Task: estimate the SevenNet-l3i5 (machine-learned potential) result for MgSe4Zn3 (space group Pm-3m, No. 221).
Answer: B0 68 GPa

Q: What does MACE-MPA-0 (machine-learned potential) give for TiNbSe2Te2 (space group Pm)?
A: The B0 is 19 GPa.

Task: estimate the PET-OMAD-S (machine-learned potential) result for Ge2Pd2PtZr (space group P2/m, No. 10).
Answer: B0 146 GPa

Q: What does SevenNet-l3i5 (machine-learned potential) give for KNaCo4Se4 (space group C2/m)?
A: The B0 is 39 GPa.

Q: What does PBEsol give for N3Sc2Y (space group P-3m1, No. 164)?
A: The B0 is 195 GPa.

Q: What does SevenNet-l3i5 (machine-learned potential) give for CaLaO6Ru2 (space group Fm-3m, No. 225)?
A: The B0 is 167 GPa.

Q: What does Stillinger-Weber (force field) give for Cd5S2Se2Te (space group I-4m2)?
A: The B0 is 53 GPa.

Task: estimate the PBEsol result for Al2LuO6Y (space group P-3m1, No. 164).
Answer: B0 191 GPa

Q: What does SevenNet-0 (machine-learned potential) give for Ag4Cl3F (space group P4/mmm, No. 123)?
A: The B0 is 34 GPa.

Q: What does PET-OMat-S (machine-learned potential) give for Cd2MgTe4Zn (space group Aem2, No. 39)?
A: The B0 is 36 GPa.

Q: What does r2SCAN give for AgNaTe (space group P4/nmm, No. 129)?
A: The B0 is 32 GPa.

Task: estimate the PET-OMAD-S (machine-learned potential) result for BeBi2Ge (space group P3m1, No. 156).
Answer: B0 45 GPa

Q: What does PET-OMat-S (machine-learned potential) give for AgAl2Cu5 (space group R-3m, No. 166)?
A: The B0 is 125 GPa.

Q: What does PET-OMat-S (machine-learned potential) give for face-centered cubic Au?
A: The B0 is 131 GPa.
Measurements on it find a bulk modulus of 171.7 GPa (298 K, adiabatic, from single-crystal constants).

Q: What does PET-OMat-S (machine-learned potential) give for Hg2SeTe (space group P3m1, No. 156)?
A: The B0 is 36 GPa.

Q: What does MACE-MPA-0+D3(BJ) (machine-learned potential) give for S9SeSn5 (space group P3m1, No. 156)?
A: The B0 is 41 GPa.

Q: What does MACE-MPA-0 (machine-learned potential) give for Ga5P4Sb (space group I-4, No. 82)?
A: The B0 is 74 GPa.

Task: estimate the MACE-MPA-0 (machine-learned potential) result for TiMoAgCu2 (space group I4mm).
Answer: B0 133 GPa

Task: estimate the SevenNet-l3i5 (machine-learned potential) result for GeLuNbO8Si (space group I-4m2, No. 119).
Answer: B0 205 GPa

Q: What does GFN1-xTB (tight binding) give for Ge (space group P43212, No. 96)?
A: The B0 is 59 GPa.
When it is measured, the bulk modulus is 76 GPa (Ge-III, st12, pressure derivative fixed at 5, compression).

Task: estimate the PBEsol result for rocksalt CeS (on the lattice of LaS).
Answer: B0 50 GPa
Experimentally, unstrained CeS (Fm-3m) has a bulk modulus of 82 GPa (static compression).

Task: estimate the PET-OMat-S (machine-learned potential) result for C2MoSi (space group P-4m2, No. 115).
Answer: B0 208 GPa

Task: estimate the MACE-MPA-0 (machine-learned potential) result for C2NbTa (space group Pmm2, No. 25).
Answer: B0 316 GPa

Q: What does PET-MAD-S 1.6 (machine-learned potential) give for GeN8Si2Sn3 (space group Pm, No. 6)?
A: The B0 is 110 GPa.